Calculated properties

hybrid DFT (HSE06) gives TlBr<sub>5</sub> (thallium bromide) in #8 a calculated band gap E<sub>g</sub> of 2.6 eV. hybrid DFT (HSE06) gives LaScTe3 in Pnma a calculated band gap E<sub>g</sub> of 1.4 eV. DFT (r2SCAN) predicts that intermetallic Ni<sub>14</sub>PtSn in #38 has a principal component of the electric field gradient at the tin site of 5.34 ×10²¹ V/m² and a Sn quadrupolar asymmetry parameter η<sub>Q</sub> of 0.76. DFT (r2SCAN) gives LaCrO3 in Pm-3m an antiferromagnetic transition temperature of 367 K, a magnetic ordering temperature in the mean-field approximation of 520 K, a Θ<sub>CW</sub> of -589 K, a magnon band width of 92 meV and a highest magnon speed of 31 km/s. In experiments on LaCrO3 (orthorhombic distorted perovskite, Pnma), the Curie-Weiss temperature is -430 K (magnetic susceptibility). In experiments on LaCrO3 (perovskite, Pnma), the Néel temperature is 293 K. r2SCAN+rVV10 shifted to the HSE06 gap gives CsLuBeSe<sub>3</sub> (cesium lutetium beryllium selenide) in #63 a refractive index n<sub>a</sub> at 589 nm of 2.41, a b-axis refractive index at 589 nm of 2.28 and a refractive index along the c axis at 589 nm of 2.40. r2SCAN+rVV10 gives Ho5CoSb2 in Pnma a distance between the nearest holmium and cobalt atoms of 2.65 Å and a distance between the nearest holmium and antimony atoms of 3.07 Å. DFT (r2SCAN) predicts that intermetallic Ca<sub>3</sub>Au<sub>4</sub>Al<sub>4</sub> in #71 has an absorptive part of the interband relative permittivity at 0.5 eV of 76, an absorptive part of the interband relative permittivity at 0.75 eV of 51, an absorptive part of the interband relative permittivity at 1 eV of 26, an absorptive part of the interband relative permittivity at 1.25 eV of 23, an absorptive part of the interband relative permittivity at 1.5 eV of 20 and an absorptive part of the interband relative permittivity at 2 eV of 12. DFT (r2SCAN) gives intermetallic TiCrIrAl in #216 an ε<sub>1</sub> at 633 nm of 11 and an ε<sub>2</sub> at 633 nm of 29. r2SCAN+rVV10 gives C<sub>20</sub>H<sub>32</sub>Cl<sub>2</sub>MnN<sub>4</sub>O<sub>12</sub> in #2 a m<sub>e</sub>* of 2.30 mₑ. DFT (r2SCAN) gives Zr<sub>4</sub>Zn<sub>2</sub>C (zirconium zinc carbide) in #227 a bulk modulus of 130 GPa. DFT (r2SCAN) predicts that VRh<sub>6</sub>Ge (vanadium rhodium germanide) in #123 has an average imaginary part of the interband relative permittivity (800–2500 nm) of 61. r2SCAN+U gives BiSnMoO<sub>6</sub> (bismuth tin molybdenum oxide) in #102 a ΔE<sub>hull</sub> of 120 meV per atom, a theoretical density of 7.26 g/cc and a ΔH<sub>f</sub> (incl. SOC) of -1.678 eV atom⁻¹.